Calculated properties

formula; case; functional; remark; change in specific resistance relative to the clean grain boundary [fΩ m²]; RA product [fΩ m²]; average electron reflection coefficient [%]; Landauer conductance per unit area [×10¹⁵ S/m²]
interstitial H at the Σ5 (210)[001] symmetric tilt grain boundary in CsCl-type NiAl; 2.73 solute atoms per nm²; PBEsol + Landauer transport; "the same calculation in r2SCAN missed its lab check on pure metals' clean boundaries; may not be converged"; 0.042; 0.825; 45.7; 0.5547
N_i at the fcc Cu asymmetric Σ75 (3 4̄ 0)/(2 1̄1 10) GB (52.2° misorientation); MLFF-screened site, rank 3 out of 90 counting from the most stable, areal solute concentration 1.04 atoms/nm²; PBEsol + Landauer transport; "the same calculation in r2SCAN missed its lab check on pure metals' clean boundaries; may depend on the cell's size; may not be converged"; 0.099; 0.294; 25.6; 0.8700
silicon-containing Σ = 3 (112)[11̄0] symmetrical tilt boundary in face-centred cubic Ir; replacing Ir, 5.52 solute atoms per nm²; r2SCAN + Landauer transport; "this method missed its lab check on pure metals' clean boundaries; may not be converged"; 0.208; 0.783; 61.0; 0.7796
hcp Ru (101̄2)[12̄10] symmetrical tilt grain boundary containing Sn; replacing Ru, 2.92 solute atoms per nm²; PBEsol + Landauer transport; "the same calculation in r2SCAN missed its lab check on pure metals' clean boundaries; may not be converged"; 0.105; 0.649; 52.9; 0.8152